HSE gives substitutional Pb on the Ca site (PbCa) in CaCu<sub>3</sub>S<sub>3</sub> (R-3) (1 of 4 replaced) a density of states within about 0.4 eV of the Fermi level of 0.433 states/eV per atom.
GGA-PBEsol predicts that substitutional C on the N site (CN) (site 3 of 3) in Sc<sub>3</sub>In<sub>2</sub>AlN<sub>6</sub> (P-3m1) (1 of 18 replaced) has a substitution energy of 3.81 eV.
rev-vdW-DF2 gives TiHfS<sub>4</sub> (C2/m) a volume of 20.4 Å³/atom.
PBEsol+DMFT predicts that MgMnF<sub>4</sub>(001) surface (C2/c) (3.6-Å-thick slab) has a largest lasting moment of a d shell in the paramagnet of 4.931 μB and a largest instantaneous moment of a d shell of 4.938 μB.